With r2SCAN, we obtain for W2C (space group Pbcn) a calculated band gap E$_g$ of 0.00 eV. In experiments on it, the band gap is 0 eV (orthorhombic, metallic, no gap).
Calculations on Ag$_2$CoSn (space group P4/nmm) with PBEsol yield a density ρ of 10.22 g/cm3, an average distance from each atom to its closest neighbor of 2.686 Å, an a of 4.078 Å, a c-axis length of 7.686 Å and a mean distance d$_{avg}$ of the 12 nearest atoms from the Co site of 2.724 Å.
Calculations on Cd$_2$SSe (space group R3m) (biaxial ε$_∥$ = +1%, (0001) plane) with PBEsol yield a strain energy per atom of 1.344 meV per atom and a mean in-plane stress σ$_∥$ (positive = tensile) of 0.923 GPa.
Calculations on BiSbSeTe$_2$ (space group Cm) (biaxial ε$_∥$ = +4.5%, (001) plane) with PET-OMat-S+D3(BJ) (machine-learned potential) yield a strain energy per atom of 15.89 meV per atom and a mean in-plane stress σ$_∥$ (positive = tensile) of 1.700 GPa.
With PBE+U, we obtain for a nanosheet of WMoSe$_4$ an ionization potential of 5.27 eV.
Calculations on Mg$_2$CdZnO$_4$ (space group Pm) (biaxial ε$_∥$ = +0.8%, (001) plane) with AM05 yield an average volume per atom of 13.1 Å³/atom.
With MACE-MPA-0 (machine-learned potential), we obtain for CoAgAl (space group I4mm) a frequency of the lowest Γ-point optical mode (negative values denote imaginary frequencies) of 105.4 cm-1.
Calculations on PbZn$_3$Se$_2$Te$_2$ (space group Cm) ((010) in-plane biaxial strain of +2.4%, no out-of-plane cell relaxation) with PBEsol yield an average distance from each atom to its closest neighbor of 2.584 Å, a minimum first-shell coordination distance d$_{min}$ of Se of 2.466 Å and a distance from selenium to the furthest atom in its first coordination sphere of 2.490 Å.
With HSE06, we obtain for YAlN2 (space group P-3m1) (remark: doubtful: the step to a band edge, which was taken from another method's bands, may not hold here) a calculated minimum direct band gap of 1.844 eV.
With PET-OMAD-S (machine-learned potential), we obtain for wurtzite InSb (space group P63mc) (+2% biaxial strain in the (0001) plane, other dimensions held) a strain energy per atom of 8.654 meV per atom and a mean in-plane stress σ$_∥$ (positive = tensile) of 1.857 GPa.
With PBEsol, we obtain for Ca$_6$SnGeO$_2$ (space group P4/mmm) (biaxial ε$_∥$ = +1.2%, (001) plane) an a of 6.761 Å, a c-axis length of 4.692 Å, a density ρ of 3.591 g/cm3, an average distance from each atom to its closest neighbor of 2.565 Å, a minimum first-shell coordination distance d$_{min}$ of Ge of 3.325 Å and a distance from germanium to the furthest atom in its first coordination sphere of 3.381 Å.
Calculations on GeC (space group P6$_3$/mmc) with HSE06@PBE yield a calculated minimum direct band gap of 1.861 eV.